Computed values

## ordered Ta0.5Nb0.5C (P63/mmc, hexagonal)
r2SCAN results
formation energy from the elements: -0.67 eV/atom

## ordered W0.75Mo0.25Os (P-6m2, hexagonal)
r2SCAN results
formation energy from the elements: 0.13 eV/atom

## MgCd (Pm-3m)
r2SCAN results
formation energy from the elements: -0.09 eV/atom
measured: MgCd (B19, Pmma): formation enthalpy = -0.085 eV/atom

## CuPtS3Sb (P212121, orthorhombic)
r2SCAN+rVV10 results
formation energy from the elements: -0.43 eV/atom